DFT results

Ruddlesden-Popper Ba2ZrO4 (I4/mmm), external pressure of 12 GPa
functional: r2SCAN+D3(BJ)
ε(0): 24

orthorhombic Al2 As1 In2 P3 (Fmm2)
functional: DFT (PBEsol)
ε(0): 13

rhombohedral B2 Ba1 O6 Si1 (R-3)
functional: DFT (PBEsol)
ε(0): 10

rhombohedral Mo1 O6 Zn3 (R3)
functional: DFT (PBEsol)
ε(0): 29

tetragonal O4 Sc1 Ta1 (I41/a)
functional: DFT (r2SCAN)
ε(0): 46

hexagonal Al1 As1 H1 Na1 (P63mc), external pressure of 12 GPa
functional: DFT (PBEsol)
ε(0): 10

Ba2AuO2I (R-3m)
functional: DFT (PBEsol)
ε(0): 9

rock-salt MgSe, biaxially strained by +1.5% in the (110) plane
functional: DFT (PBEsol)
ε(0): 19

trigonal O6 Os1 Sr2 (P-3)
functional: r2SCAN+D3(BJ)
ε(0): 25

monoclinic O6 S1 Sb2 (C2/c), biaxially strained by -0.75% in the (010) plane
functional: DFT (r2SCAN)
ε(0): 12

monoclinic B1 Lu1 S3 (C2/m), keeping the LaBS3 lattice
functional: DFT (r2SCAN)
ε(0): 19

SrPtWO6 (P312), on the lattice of BaPtWO6
functional: DFT (r2SCAN)
ε(0): 17

rhombohedral O6 Sb1 Sc1 Zn2 (R3), uniaxial [0001] strain of +3.6%, laterally clamped
functional: DFT (PBEsol)
ε(0): 24

monoclinic Ca5 Se6 Sr1 (C2/m)
functional: DFT (PBEsol)
ε(0): 12

trigonal Cd1 Cl6 Cs1 Sb1 (P312)
functional: DFT (PBEsol)
ε(0): 11

tetragonal In1 O4 V1 (I41/amd)
functional: DFT (PBEsol)
remark: doubtful: two programs disagree under PBEsol
ε(0): 21

rhombohedral Ag2 Cl6 Na1 Sc1 (R3)
functional: DFT (PBEsol)
ε(0): 10

trigonal Ag1 H6 Rb2 Rh1 (P-3m1), -4.5% equibiaxial strain in (0001), other strain components zero
functional: r2SCAN+D3(BJ)-ATM
ε(0): 7

tetragonal F2 S1 Sr2 (I4/mmm)
functional: r2SCAN+D4
ε(0): 12

rhombohedral La4 O12 Ti3 (R-3)
functional: DFT (PBEsol)
ε(0): 58

paratellurite (TeO2), -1.2% uniaxial deformation along [100]
functional: DFT (PBEsol)
ε(0): 26
lab value: unstrained TeO2 (P41212): static permittivity 23.4 (single crystal, 298 K)

LaGe2NbO8 (I-4m2)
functional: DFT (PBEsol)
ε(0): 20

zinc-blende BP, -1% uniaxial deformation along [110]
functional: BLYP
ε(0): 9
lab value: unstrained BP (cubic, F-43m): static permittivity 11 (298 K)

rhombohedral Ba2 Bi1 Lu1 O6 (R-3)
functional: DFT (PBEsol)
ε(0): 26

tetragonal O2 Si1 (I-42d)
functional: DFT (r2SCAN)
ε(0): 4
lab value: O2 Si1 (amorphous, quartz glass): static permittivity 3.8

tetragonal Al1 Hg2 Li1 Se4 (I-4), biaxially strained by +2% in the (110) plane
functional: DFT (r2SCAN)
remark: doubtful
ε(0): 15

tetragonal Ba1 La2 O5 Zn1 (I4/mcm)
functional: r2SCAN+D3(BJ)-ATM
ε(0): 29
lab value: static permittivity 20.3 (ceramic, at microwave frequency)

cubic Ba3 O5 Si1 (P-43m)
functional: DFT (PBEsol)
ε(0): 16

rhombohedral Sc2 Se3 (R-3c)
functional: DFT (PBEsol)
remark: doubtful
ε(0): 26

Sr2AuO2Cl (R-3m)
functional: DFT (PBEsol)
ε(0): 9

monoclinic Hf1 O7 Si2 Sn1 (C2)
functional: DFT (PBEsol)
remark: doubtful: two programs disagree under PBEsol
ε(0): 25

rhombohedral Ga3 N7 Sc4 (R3m)
functional: DFT (PBEsol)
remark: doubtful
ε(0): 73